First-principles data

As₄Na₄SnSr₂ (space group P6₃cm) by r2SCAN+rVV10 (remark: the crystal is unstable) => negative of the reaction energy for O₂ uptake 8.04 eV per molecule
Bi₂Gd₆Mn (space group P6̄2m), species: O2 by r²SCAN => negative of the reaction energy for O₂ uptake 12.04 eV per molecule, first-step O₂ uptake by mass 5.9 %
K₂Pd₃S₄ (space group Fddd) by r²SCAN => negative of the reaction energy for O₂ uptake 4.78 eV per molecule, first-step O₂ uptake by mass 12.2 %
CsCuSe₄ (space group P1̄) by r²SCAN (remark: the crystal is unstable) => negative of the reaction energy for O₂ uptake 2.83 eV per molecule
CuRb₂S₄Ta (space group Fddd) by r2SCAN+rVV10 => negative of the reaction energy for O₂ uptake 5.20 eV per molecule, first-step O₂ uptake by mass 6.0 %
K₅Te₃ (space group I4/m) by r2SCAN+rVV10 => negative of the reaction energy for O₂ uptake 4.23 eV per molecule, first-step O₂ uptake by mass 16.6 %
cadmium cyanamide (space group R3) by r2SCAN+rVV10 (remark: the crystal is unstable) => negative of the reaction energy for O₂ uptake 5.47 eV per molecule
HgCdSe2 (space group C2/c) by r2SCAN+rVV10 (remark: the crystal is unstable) => negative of the reaction energy for O₂ uptake 3.00 eV per molecule
HoNiSb2 (space group P4/nmm) by r²SCAN (remark: the crystal is unstable) => negative of the reaction energy for O₂ uptake 10.28 eV per molecule
Ho₂NiSn₆ (space group Cmmm) by r²SCAN => negative of the reaction energy for O₂ uptake 10.54 eV per molecule, first-step O₂ uptake by mass 4.4 %
AgDySb₂ (space group P4/nmm) by r²SCAN => negative of the reaction energy for O₂ uptake 9.49 eV per molecule, first-step O₂ uptake by mass 3.1 %
Hg₃Li₈S₆ (space group C2), species: O2 by r2SCAN+rVV10 => negative of the reaction energy for O₂ uptake 4.99 eV per molecule, first-step O₂ uptake by mass 30.1 %
Ba₂O₆OsSc (space group Fm3̄m), species: O2, start: crystal by r²SCAN => negative of the reaction energy for O₂ uptake 0.58 eV per molecule, first-step O₂ uptake by mass 4.0 %
CuP₃Si₂ (space group Imm2) by r²SCAN => negative of the reaction energy for O₂ uptake 8.57 eV per molecule, first-step O₂ uptake by mass 30.1 %
rubidium tetrathiotungstate (space group P2₁/m) by r²SCAN => negative of the reaction energy for O₂ uptake 4.41 eV per molecule, first-step O₂ uptake by mass 22.1 %
AgInS₄Zn₂ (space group Pc), species: O2, start: crystal by r²SCAN => negative of the reaction energy for O₂ uptake 3.86 eV per molecule, first-step O₂ uptake by mass 19.9 %